Calculated properties

Formula; Symmetry; Functional; Result; measured
CuSrH3; #36; DFT (r2SCAN); "distance between the nearest copper and hydrogen atoms 1.61 angstrom; distance between the nearest strontium and hydrogen atoms 2.52 angstrom"; -
Ag4Ba; #69; DFT (r2SCAN); average volume per atom 25.0 Å3/atom; -
CrRbIO6; #5; DFT (r2SCAN); second-order elastic constant C46 -7.6 GPa; -
Al3Co2La; #63; DFT (r2SCAN); avg. spin mag. moment per Co (own + induced) 1.08 Bohr magnetons; -
AuAgTiMg; #216; DFT (r2SCAN); calculated band gap 0.00 eV; -
Mn5Mg4Te3O18; #15; r2SCAN+U; "mean Mg Bader volume 5.1 Å3; mean Mn Bader volume 10.6 Å3; mean Te Bader volume 8.4 Å3; mean O Bader volume 14.3 Å3"; -
RbIn3Cr2O14H6; #166; DFT (r2SCAN); "magnitude of the In quadrupole coupling constant 171 MHz; In NQR frequency ν_NQR (highest line) 28.3 MHz; Vzz at the Cr nucleus -1.21 ×10²¹ V/m²; ηQ(Cr) 0.00; magnitude of the Cr quadrupole coupling constant 4.37 MHz; Cr NQR frequency ν_NQR (highest line) 2.19 MHz"; -
ZrHf2Sc9; #123; DFT (r2SCAN); "distance between the nearest scandium and hafnium atoms 3.20 angstrom; shortest Sc–Sc bond length 3.20 angstrom; distance between the nearest scandium and zirconium atoms 3.23 angstrom"; -
Al9Fe2Ba; #191; DFT (r2SCAN); DOS at EF 0.46 per eV per atom; -
AgLaOTe; #129; r2SCAN shifted to the HSE06 gap; "refractive index perpendicular to the c axis at 589 nm 2.98; n (E ∥ c, λ = 589 nm) 3.03"; -
LiGeBO4; #82; r2SCAN shifted to the HSE06 gap; "threshold energy for direct absorption of 1 per micrometer 7.09 eV; calculated E_onset − Eg 0.30 eV; threshold energy for direct absorption of 10 per micrometer 7.54 eV; coefficient of direct absorption for 589 nm light 0.00 per μm; ideal solar cell efficiency for a 0.5 μm thick absorber with direct absorption only 0.0 %"; -
SnRh9Hf2; #123; DFT (r2SCAN); "interband contribution to ε2 at 3 eV 20; interband contribution to ε2 at 5 eV 10"; -
Ni9FeV2; #123; DFT (r2SCAN); "Vzz at the V nucleus 1.07 ×10²¹ V/m²; ηQ(V) 0.00; magnitude of the V quadrupole coupling constant 1.34 MHz; V NQR frequency ν_NQR (highest line) 0.287 MHz; Vzz at the Fe nucleus 0.38 ×10²¹ V/m²; ηQ(Fe) 0.00"; -
RbSbF6; #148; DFT (r2SCAN); calculated band gap 6.27 eV; -
Ba2MgCl6; P21/c; r2SCAN+rVV10 shifted to the HSE06 gap; "refractive index n (λ → ∞) 1.74; clamped-ion dielectric permittivity ε(∞) 3.04; n at 589 nm 1.77; birefringence in the long-wavelength limit 0.015; birefringence Δn at 589 nm 0.015; Abbe coefficient 46"; Ba2MgCl6 (phase not stated): refractive index = 1.726 (at 589 nm, greatest principal value)
Cs2RbTlI4; P2/m; r2SCAN+rVV10; "cesium 5p occupation number per atom 6.0; barycentre of the filled part of the Cs 5p band referenced to the valence band edge Ev -7.32 eV; rubidium 4p occupation number per atom 6.0; barycentre of the filled part of the Rb 4p band referenced to the valence band edge Ev -9.71 eV; thallium 6s occupation number per atom 2.0; barycentre of the filled part of the Tl 6s band referenced to the valence band edge Ev -3.63 eV"; -